First-principles data

At the r²SCAN level, hexagonal Ti$_3$Se$_4$ (space group P6$_3$/m) shows a density of 5.00 g/cm³, an energy above competing phases of -31 meV/atom, a cohesive energy of 4.82 eV/atom and a states at Fermi level of 0.38 per eV per atom.